## Ir3Sm5 [P4/ncc]
r2SCAN results
mean net atomic charge of Sm from Bader analysis: 1.32 e
mean net atomic charge of Ir from Bader analysis: -2.20 e